Simulation summary

MACE-MPA-0 (machine-learned potential) predicts that InGaPSb (R3m, rhombohedral) (remark: without LO-TO splitting) has a top zone-centre optical mode of 332 cm-1.
PBEsol+SOC gives IrCoAl2 (Fm-3m) (on the lattice of IrRhAl2) a near-Fermi-level density of states (DOS, window half-width ≈ 0.2 eV) of 0.448 states/eV per atom, a max. atomic spin moment m$_s$ of 0.207 Bohr magnetons and a max. abs. orbital moment on a single atom of 0.003 Bohr magnetons.
DFT-PBEsol gives Hf$_3$TiC$_4$ (Pm-3m, cubic) an atomic volume of 11.7 Å³ per atom.
PET-MAD-S 1.6 (machine-learned potential) predicts that BaMg$_2$AsBi (P3m1, trigonal) has a compression modulus of 40 GPa.